1. MgRuSi₄ [Fmmm, orthorhombic], neutral Si self-interstitial, 24-atom supercell: r2SCAN+rVV10 (remark: doubtful: the cell, or its vacuum, may be too small for this result) density of states within about 0.4 eV of the Fermi level 0.203 states/eV per atom
2. SnGe3Se3Te [R3m], (11-20) surface, 8.1 Å film: HISS+SOC calculated smallest direct gap 1.502 eV
3. Ti2Ru5Al3 [P2/m], (110) surface, 8.3 Å film: HISS (remark: doubtful: it includes the strain energy of another functional's geometry) surface energy 3.11 J/m²
4. Bi₄S₂TeSeCl₄ [Cm, monoclinic]: PET-OMAD-S+D3(BJ) (machine-learned potential) formation energy -0.70 eV per atom
5. (010)-oriented Ag₂HgSiS₃Te surface [Cm, monoclinic], 4.0 Å thick layer: DFT-r2SCAN ionization potential 5.65 eV
6. Zr2N [I41/amd]: r2SCAN+rVV10 volume 16.3 Å³ per atom
7. ordered In₀.₅Al₀.₅S [C2/m, monoclinic]: SevenNet-0 (machine-learned potential) volume 27.5 Å³ per atom
8. Pb6Te3SeS2 [Pmmm]: DFT (LDA) highest zone-centre vibration of the computed cell 202.4 cm⁻¹